crystal  symmetry  functional  DOS at the Fermi level [per eV per atom]
Ti7P4  C2/m  r²SCAN  0.64